We ran r2SCAN on the (110) surface of LiMn2In in F-43m and found that its vacuum work function is 4.14 eV.
When a CdSb2Sn(0 1 0) slab in P21/c is calculated with r²SCAN+rVV10, the vacuum work function is 4.52 eV.
When a Co4MnPbY12(1 0 0) slab in Immm is calculated with r2SCAN, the vacuum work function is 2.96 eV.
When a BMn(1 0 1) slab in Cmcm is calculated with r2SCAN, the vacuum work function is 4.87 eV.
We ran r2SCAN on a D03 Fe3Ge(3 1 1) slab and found that its vacuum work function is 4.37 eV.
We ran r2SCAN on the (001) surface of Sr3Nb5O15 in P4/mbm and found that its vacuum work function is 2.53 eV.
When an Al3CuMn2(1 0 1) slab in C2/m is calculated with r2SCAN, the vacuum work function is 4.53 eV.
We ran r2SCAN on an Al4Cr4NbV3(11-20) slab in P-3m1 and found that its vacuum work function is 4.47 eV.
When the (010) surface of CoPd5Ge3 in Amm2 is calculated with r2SCAN, the vacuum work function is 4.68 eV.
When a NbTi2V(1 0 0) slab in Imm2 is calculated with r2SCAN, the vacuum work function is 4.43 eV.
We ran r2SCAN on the (103) surface of Li2VN2 in P42/nmc and found that its vacuum work function is 2.74 eV.
When a Ta3Te(0 0 1) slab in P4/nmm is calculated with r2SCAN, the vacuum work function is 3.80 eV.
When a C15 Fe2Sc(2 1 0) slab is calculated with r2SCAN, the vacuum work function is 3.59 eV.
When a Fe2Pd4Sn5Ti2Zr3(1 0 1) slab in P42/nmc is calculated with r2SCAN, the vacuum work function is 4.20 eV.
When the (210) surface of Pt3Ge2 in Pnma is calculated with r2SCAN, the vacuum work function is 4.99 eV.
We ran r2SCAN on the (105) surface of BaTi2Bi2 in I4/mmm and found that its vacuum work function is 3.20 eV.
When a D03 Fe3Ni(2 1 1) slab is calculated with r2SCAN, the vacuum work function is 4.21 eV.
We ran r2SCAN on a hexagonal GeMn3(0001) slab in P63/mmc and found that its vacuum work function is 4.20 eV.
When an Os3SiU2(10-11) slab in P63/mmc is calculated with r2SCAN, the vacuum work function is 3.18 eV.
When a PtSc3Zn2(01-14) slab in P-3m1 is calculated with r2SCAN, the vacuum work function is 3.53 eV.
When a BiMo2Nb4W(1 0 1) slab in Pmmm is calculated with r2SCAN, the vacuum work function is 3.85 eV.
We ran r2SCAN on the (111) surface of B2 MgAu in Pm-3m and found that its vacuum work function is 3.94 eV.
When an O2Ru(1 0 1) slab in P42/mnm is calculated with PBEsol, the vacuum work function is 5.17 eV. When O2Ru (P42/mnm) is measured, the work function is 4.95 eV (uniformly oxidised above 600 C).
We ran r2SCAN on an AlCrV2(2 1 0) slab in F-43m and found that its vacuum work function is 4.07 eV.